- Ag3ZnCd6Sr (Amm2, no. 38), under 4 GPa pressure: DFT-PBEsol mean density of states in a window of roughly ±0.4 eV centred on EF 0.386 states/eV per atom
- Ru4ZrHf3 (Pmmm, no. 47): DFT-PBEsol mean density of states in a window of roughly ±0.4 eV centred on EF 0.304 states/eV per atom
- AgSb2F12 (P-1, no. 2): HSE06+D3(BJ) (remark: doubtful: the average over energy may be far from the value at the Fermi level itself, and can even change the other way) mean density of states in a window of roughly ±0.4 eV centred on EF 0.171 states/eV per atom
- Ni2Ti2SiGe (P21/m, no. 11), under 4 GPa pressure: SG4 (remark: doubtful: the average over energy may be far from the value at the Fermi level itself, and can even change the other way) mean density of states in a window of roughly ±0.4 eV centred on EF 0.530 states/eV per atom
- P (Immm, no. 71), under 4 GPa pressure: HSE06+D3(BJ) mean density of states in a window of roughly ±0.4 eV centred on EF 0.191 states/eV per atom
- Al3Ti5C (P63/mcm, no. 193): BEEF-vdW mean density of states in a window of roughly ±0.4 eV centred on EF 0.916 states/eV per atom
- VHf2TiO8 (C222, no. 21), biaxial ε∥ = +1%, (100) plane: WC mean density of states in a window of roughly ±0.4 eV centred on EF 0.277 states/eV per atom, near-EF spin polarization 94.72 %, maximum site-projected spin moment 0.924 μ_B
- Ca3Mn2N4 (C2/m), spins ferromagnetic: DFT (r2SCAN) mean density of states in a window of roughly ±0.4 eV centred on EF 0.447 states/eV per atom, near-EF spin polarization 6.08 %, maximum site-projected spin moment 1.137 μ_B
- AlIn5P3Sb3 (Amm2, no. 38), uniaxial strain ∥ [010]: +1.6%: hybrid DFT (HSE06) mean density of states in a window of roughly ±0.4 eV centred on EF 0.297 states/eV per atom, ΔE vs. the undeformed cell 2.190 meV atom⁻¹, stress along the uniaxial loading direction (positive for tension) 1.814 GPa
- ZnCo3Hf2 (P-3m1, no. 164): DFT-PBEsol mean density of states in a window of roughly ±0.4 eV centred on EF 0.627 states/eV per atom, near-EF spin polarization 16.15 %, maximum site-projected spin moment 0.541 μ_B
- IrGe4 (P3121), -3% biaxial strain in the (0001) plane: DFT-PBEsol mean density of states in a window of roughly ±0.4 eV centred on EF 0.257 states/eV per atom, ΔE vs. the undeformed cell 24.00 meV atom⁻¹, average in-plane normal stress (+ tensile, − compressive) -7.639 GPa
- Sb2AsTe (C2/m, no. 12), +3% shear, axes [010] and [100]: hybrid DFT (HSE06) mean density of states in a window of roughly ±0.4 eV centred on EF 0.499 states/eV per atom, ΔE vs. the undeformed cell 2.050 meV atom⁻¹, stress in shear 0.647 GPa